Simulation summary

According to r²SCAN+rVV10, CuIn<sub>3</sub>Te<sub>5</sub> (Cc) has an average volume per atom of 33.0 Å³ per atom. According to PBEsol, the (1 1 0) surface of TaV<sub>2</sub>Mo<sub>2</sub>C<sub>3</sub> (I4/mmm) has a WF of 4.42 eV.